Computed values

A (1 1 0)-oriented surface of tetragonal MoCu4 [No. 139] (3.6 Å film) was studied in r2SCAN meta-GGA, where its density of states N(E) averaged over approximately EF ± 0.2 eV equals 0.341 states/eV per atom.
Within HSE06 hybrid DFT, triclinic Au3Ge2 [No. 2] is found to have a density of states N(E) averaged over approximately EF ± 0.2 eV of 0.288 states/eV per atom.
A (11-20)-oriented surface of hexagonal Ag3Cu [No. 187] (5.6 Å film) was studied in DFT-LDA, where its density of states N(E) averaged over approximately EF ± 0.2 eV equals 0.385 states/eV per atom.
hexagonal Cu6InSn [No. 187] was studied in HISS, where its density of states N(E) averaged over approximately EF ± 0.2 eV equals 0.235 states/eV per atom.
Within HSE12s, a (0 1 0)-oriented surface of orthorhombic ordered Zr0.6Ti0.4N [No. 71] (8.9 Å film) is found to have a density of states N(E) averaged over approximately EF ± 0.2 eV of 0.451 states/eV per atom.
orthorhombic VW3N4 [No. 44] was studied in GGA-PBEsol, where its density of states N(E) averaged over approximately EF ± 0.2 eV equals 0.490 states/eV per atom, its isotropic shear modulus μ (Hill approximation) equals 217.4 GPa, its E_VRH equals 550.6 GPa, its ν_VRH equals 0.266, its longitudinal wave speed cL in a polycrystal equals 6.945 km s⁻¹ and its S-wave velocity of the polycrystalline material equals 3.921 km s⁻¹.
Within r2SCAN meta-GGA, a (110)-cut slab of Ba5Mg4Ga (about 9 Å thick ({110} on the underlying cubic axes), with Sn for the outermost Ga) is found to have a density of states N(E) averaged over approximately EF ± 0.2 eV of 0.947 states/eV per atom.
Within DFT-LDA, a (10-11)-oriented surface of rhombohedral V4W [No. 166] (10.6 Å film) is found to have a density of states N(E) averaged over approximately EF ± 0.2 eV of 1.307 states/eV per atom.
A (110)-cut slab of WRu3Al2 (about 8 Å thick ({110} on the underlying cubic axes), with Ni for the outermost Al) was studied in GGA-PBEsol, where its density of states N(E) averaged over approximately EF ± 0.2 eV equals 1.031 states/eV per atom.
Within GGA-PBEsol, a (10-10)-oriented surface of trigonal NiCuSb2 [No. 164] (3.5 Å film) is found to have a density of states N(E) averaged over approximately EF ± 0.2 eV of 0.524 states/eV per atom.
Within GGA-PBEsol, a (1 0 1)-oriented surface of tetragonal Nb5Ga3 [No. 140] (4.5 Å film) is found to have a density of states N(E) averaged over approximately EF ± 0.2 eV of 0.829 states/eV per atom.
Within r2SCAN+SOC, the (010) surface of NbW3Mo8 [Cmmm] (14.1 Å film) is found to have a density of states N(E) averaged over approximately EF ± 0.2 eV of 0.683 states/eV per atom.
Within HSE12s, a (1 0 1)-oriented surface of tetragonal ordered Mg2In2.5Ga0.5 [No. 123] (12.8 Å film) (remark: doubtful: the cells may differ in a second way, such as a distortion that only some of them made, so their differences needn't come from the stated change) is found to have a density of states N(E) averaged over approximately EF ± 0.2 eV of 0.396 states/eV per atom.
A (1 1 0)-oriented surface of Heusler HfNi2Sn (8.8 Å film) was studied in HSE06 hybrid DFT, where its density of states N(E) averaged over approximately EF ± 0.2 eV equals 0.458 states/eV per atom.
Within GGA-PBEsol, YPd3Au4 [Immm] is found to have a density of states N(E) averaged over approximately EF ± 0.2 eV of 0.411 states/eV per atom.
Within r2SCAN meta-GGA, a (10-10)-cut slab of Ca3Mg3In2Ga (about 14 Å thick (on the ordered crystal's own axes), with Sr for the outermost Ca) (remark: doubtful) is found to have a density of states N(E) averaged over approximately EF ± 0.2 eV of 0.550 states/eV per atom.
Within r2SCAN meta-GGA, Pt4B [R-3m] is found to have a density of states N(E) averaged over approximately EF ± 0.2 eV of 0.598 states/eV per atom.
A (10-10)-cut slab of Sc3Pt2Ga3 (about 12 Å thick (on the ordered crystal's own axes)) was studied in rev-vdW-DF2, where its density of states N(E) averaged over approximately EF ± 0.2 eV equals 0.550 states/eV per atom.
A (001)-cut slab of Mg2Pd4Sn3 (about 9 Å thick ({0001} on the underlying hexagonal axes), with Si for the outermost Sn) was studied in MVS, where its density of states N(E) averaged over approximately EF ± 0.2 eV equals 0.386 states/eV per atom.
Within HSEsol, a (10-11)-oriented surface of rhombohedral Sc6BiO12 [No. 148] (11.9 Å film) is found to have a density of states N(E) averaged over approximately EF ± 0.2 eV of 0.247 states/eV per atom.
A freestanding sheet of monoclinic Sb2CrS6 [No. 12] (1 layer) was studied in r2SCAN meta-GGA, where its density of states N(E) averaged over approximately EF ± 0.2 eV equals 0.384 states/eV per atom, its DOS spin polarization near EF equals -22.48 % and its largest single-site spin moment (m_max) equals 2.742 Bohr magnetons.
monoclinic PtNi3 [No. 12] was studied in mBEEF, where its density of states N(E) averaged over approximately EF ± 0.2 eV equals 0.516 states/eV per atom, its mean Fermi velocity ⟨vF⟩ equals 4.726 10⁵ m/s, its DOS spin polarization near EF equals -33.30 % and its largest single-site spin moment (m_max) equals 0.950 Bohr magnetons.
A (010) film of Hf2Co2Zn (about 10 Å thick (on the ordered crystal's own axes), with Cu for the outermost Co) was studied in rev-vdW-DF2, where its density of states N(E) averaged over approximately EF ± 0.2 eV equals 0.901 states/eV per atom.
Within r2SCAN meta-GGA, a (0 0 1)-oriented surface of tetragonal MoAl4 [No. 87] (10.5 Å film) is found to have a density of states N(E) averaged over approximately EF ± 0.2 eV of 0.445 states/eV per atom.